Calculated properties

an uncharged 180° domain wall in a CuInP2S6-type monolayer of CuInP2S6, at +2% biaxial strain, started between two rows of mobile ions, two walls per 2 cells
functional: LDA
remark: not checked against measurements; the wall may be at a saddle, and functionals differ widely
DW energy E_DW (negative if the striped state is preferred): -5.81 meV/Å
max. polar off-centering between DWs divided by the monodomain value: 1.02